DFT results

In3Se2S in C2/m, monoclinic, P_S, on 1 of 6 sublattice sites | r2SCAN+D3(BJ) (remark: doubtful: the cells may differ in a second way, such as a distortion that only some of them made, so their differences needn't come from the stated change) | change in volume per atom: -2.610 %
Bi2Sb4S4Te5, sheet | HSE06 | electron affinity: 4.47 eV
Ni4Cu5 in I4/mmm, tetragonal | PBEsol | bulk modulus: 195 GPa
monoclinic Ba2BiSbO6 (010) surface, slab thickness = 6.0 Å | LDA | ionization potential: 5.07 eV
MnCoPt4Ni8 in P-1 | HSE06 | calculated band gap: 0.00 eV
YScTa2O8 in P2, monoclinic | SevenNet-0 (machine-learned potential) | volume: 12.6 Å³ per atom
BaPbCl4 (101) surface in P4/mmm, tetragonal, slab thickness = 8.2 Å | HSE06 | electron affinity: 3.17 eV
LiYB4H16 in P-42m, tetragonal, neutral H_i, supercell size: 44 atoms | DSH | calculated widest gap near the Fermi level: 5.755 eV | calculated gap between filled and empty levels: 5.755 eV | net spin moment of the cell: 1 μB | largest spin moment on one atom: 0.363 μB